Computed values

According to DFT (r2SCAN), trigonal Pb2H3I (P-3m1) has a reflectance at 589 nm of 37.72 %, a refractive index at 589 nm of 4.077, an extinction coefficient at 589 nm of 0.639, a refractive index at 193 nm of 1.078 and an extinction coefficient at 193 nm of 1.847. At the PBEsol+D3(BJ) level, A7 P (R-3m) (-3% biaxial strain parallel to (0001)) (remark: doubtful: it relaxed to a cell whose proportions differ from the given one's by over 8%) shows a reflectance at 589 nm of 87.80 %, a refractive index at 589 nm of 0.863, an extinction coefficient at 589 nm of 4.981, a refractive index at 193 nm of 1.381 and an extinction coefficient at 193 nm of 3.288. Experimentally, unstrained P (yellow, I-43m) has a refractive index of 2.1442 (at 589 nm, 298 K). At the DFT (r2SCAN) level, orthorhombic SnZnPb2S4 (Pmm2) shows a reflectance at 589 nm of 39.62 %, a refractive index at 589 nm of 3.901, an extinction coefficient at 589 nm of 1.351, a refractive index at 193 nm of 1.212 and an extinction coefficient at 193 nm of 1.883. At the DFT-PBEsol level, orthorhombic GaIn5P3Sb3 (Pmm2) (at the lattice parameters of In5GaAs3Sb3) shows a reflectance at 589 nm of 40.14 %, a refractive index at 589 nm of 3.860, a refractive index at 193 nm of 0.842 and an extinction coefficient at 193 nm of 2.062. At the DFT (r2SCAN) level, NaCl-type HgO (rock-salt (B1) input geometry) shows a reflectance at 589 nm of 28.77 %, a refractive index at 589 nm of 2.843, an extinction coefficient at 589 nm of 1.094, a refractive index at 193 nm of 1.382 and an extinction coefficient at 193 nm of 1.422. Measurements on HgO (yellow, Pnma) find a refractive index of 2.37. According to HSE06+BSE, monoclinic NbTaGd2O8 (P2) has a reflectance at 589 nm of 13.63 % and a refractive index at 589 nm of 2.171. According to DFT-PBEsol, Zr4B3C (Pm-3m) has a reflectance at 589 nm of 47.24 % and an extinction coefficient at 193 nm of 1.999. At the DFT (r2SCAN) level, LaCuO3 (R-3c) (-1% uniaxial strain along [11-20]) shows a reflectance at 589 nm of 44.21 %, a refractive index at 589 nm of 1.208, an extinction coefficient at 589 nm of 1.946, a refractive index at 193 nm of 1.982 and an extinction coefficient at 193 nm of 1.059. At the revTPSS level, tetragonal Ir6CrTa (P4/mmm) shows a reflectance at 589 nm of 62.08 %, an extinction coefficient at 589 nm of 4.143, a refractive index at 193 nm of 1.034 and an extinction coefficient at 193 nm of 2.234. At the BEEF-vdW level, orthorhombic Zn3Ge (Immm) shows a reflectance at 589 nm of 80.14 %, a refractive index at 589 nm of 2.663, an extinction coefficient at 589 nm of 6.340, a refractive index at 193 nm of 0.313 and an extinction coefficient at 193 nm of 2.012. According to DFT (r2SCAN), trigonal Tl2PtF6 (P-3m1) has a reflectance at 589 nm of 12.41 %, a refractive index at 589 nm of 2.087, an extinction coefficient at 589 nm of 0.000 and a refractive index at 193 nm of 2.345. At the DFT (r2SCAN) level, tetragonal AlFe4Si3 (P4/mmm) shows a reflectance at 589 nm of 46.46 %, a refractive index at 589 nm of 4.071, an extinction coefficient at 589 nm of 2.168, a refractive index at 193 nm of 3.107 and an extinction coefficient at 193 nm of 1.706. At the vdW-DF2 level, tetragonal CdCu2SiSe4 (I-42m) shows a reflectance at 589 nm of 27.94 %, a refractive index at 589 nm of 2.937, an extinction coefficient at 589 nm of 0.896, a refractive index at 193 nm of 1.786 and an extinction coefficient at 193 nm of 1.982. At the hybrid DFT (HSE06) level, rhombohedral ordered Cd0.8Zn0.2O (R3m) shows a reflectance at 589 nm of 15.66 %, a refractive index at 589 nm of 2.118, an extinction coefficient at 589 nm of 0.569, a refractive index at 193 nm of 1.851 and an extinction coefficient at 193 nm of 0.539. According to DFT-PBEsol, Zr3Pt2Si4 (C2/m) (+1.5% biaxial strain in the (010) plane, other dimensions held) has a reflectance at 589 nm of 53.22 %, a refractive index at 589 nm of 3.376, an extinction coefficient at 589 nm of 3.117, a refractive index at 193 nm of 1.949 and an extinction coefficient at 193 nm of 2.517. At the DFT-PBEsol level, orthorhombic Al4CuPt3 (Pmmm) shows a reflectance at 589 nm of 64.74 %, a refractive index at 589 nm of 2.490, an extinction coefficient at 589 nm of 4.008 and an extinction coefficient at 193 nm of 1.901.